Simulation summary

compound & symmetry & system & functional & remark & result \\
\hline
CoCp(CO)2 adsorbed on β-Si3N4(0001) with 6.0 NH2 and 6.0 NH per nm² & - & coverage 0.67 per nm², intact & r2SCAN+rVV10 & - & closest-contact distance between adsorbate Co and surface H atoms not bonded to each other 3.14 Å; largest change in cobalt-carbon bond length on adsorption 0.024 Å; largest change in C–C bond distance upon adsorption 0.015 Å \\
LaSi2 & I41/amd & interstitial Si & RPBE + defect scattering theory & not checked against measurements & direction-averaged residual resistivity per atomic percent in the dilute limit 21.2 μΩ cm per at.% \\
anatase TiO2 with 1 B for Ti and 1 interstitial H in 8 formula units & - & lowest arrangement found, stress-free, space group P1, the ideal anatase cell's axes a ≤ b & r2SCAN+rVV10 & this method missed its lab check; the cell is polar, so this may be a frozen ferroelectric's response & soft-mode frequency ωs in the a direction 142 cm⁻¹; soft-mode wavenumber along b 129 cm⁻¹; ω_soft (E ∥ c) 363 cm⁻¹; soft-mode fraction of the ionic dielectric tensor component ε_ion,aa 0.16; soft-mode fraction of the ionic dielectric constant along b 0.19; soft-mode fraction of the ionic dielectric tensor component ε_ion,cc 0.11 \\
a-InGaZnO₄ cooled at a rate of 270 × 10¹² K/s & - & O atom (bonded to 3 In and 1 Zn at 1.88 to 2.33 Å), pristine structure from quench run 6 & r²SCAN & such values missed their lab check; a learned potential made the glass & electric quadrupole coupling constant C_Q of the O-17 nucleus 2.39 MHz; η (EFG) 0.47 \\